Calculated properties

## AlAsP (P fraction 0.3125)/AlGaAs (Al fraction 0.9375) heterojunction grown on GaAs(001)
HSE06+SOC results
conduction band lineup (second layer measured from the first layer): 0.183 eV
valence band lineup (first layer measured from the second layer): -0.144 eV
theoretical band gap E_g of the first layer: 1.930 eV
theoretical band gap E_g of the second layer: 1.968 eV

## CdMgSe (Cd fraction 0.25)/CdMgS (Cd fraction 0.8125) heterojunction grown on InP(001)
HSE06+SOC results
conduction band lineup (second layer measured from the first layer): -0.610 eV
valence band lineup (first layer measured from the second layer): 0.189 eV
theoretical band gap E_g of the first layer: 2.855 eV
theoretical band gap E_g of the second layer: 2.433 eV

## MgS/In0.75Al0.25P on In0.75Al0.25P(110)
HSE06+SOC results
remark: this method failed a lab check: barrier for electrons
conduction band lineup (second layer measured from the first layer): -0.425 eV

## La0.5Y0.5Al0.75In0.25O3/LaGa0.5Sc0.5O3 on NaNbO3(001)
a dielectric-dependent hybrid+SOC results
remark: this method failed a lab check: barrier for electrons
conduction band lineup (second layer measured from the first layer): -0.025 eV

## In0.1875Al0.8125As0.3125P0.6875/GaAs0.8125P0.1875 on GaAs(001)
HSE06+SOC results
conduction band lineup (second layer measured from the first layer): 0.147 eV
valence band lineup (first layer measured from the second layer): -0.675 eV
theoretical band gap E_g of the first layer: 1.987 eV
theoretical band gap E_g of the second layer: 1.459 eV

## InGaN (In fraction 0.125)/GaN heterojunction grown on ZnO(101̄0)
HSE06+SOC results
conduction band lineup (second layer measured from the first layer): 0.275 eV
theoretical band gap E_g of the first layer: 2.746 eV
theoretical band gap E_g of the second layer: 3.047 eV

## AlGaSb (Al fraction 0.5)/InGaSb (In fraction 0.125) heterojunction grown on Al₀.₅Ga₀.₅Sb(001)
HSE06+SOC results
conduction band lineup (second layer measured from the first layer): -0.494 eV
valence band lineup (first layer measured from the second layer): -0.262 eV
theoretical band gap E_g of the first layer: 1.190 eV
theoretical band gap E_g of the second layer: 0.434 eV

## In₀.₂₅Al₀.₁₈₇₅Ga₀.₅₆₂₅As/AlAsSb (Sb fraction 0.125) heterojunction grown on InP(001)
HSE06+SOC results
conduction band lineup (second layer measured from the first layer): 0.386 eV
valence band lineup (first layer measured from the second layer): 0.234 eV
theoretical band gap E_g of the first layer: 0.917 eV
theoretical band gap E_g of the second layer: 1.537 eV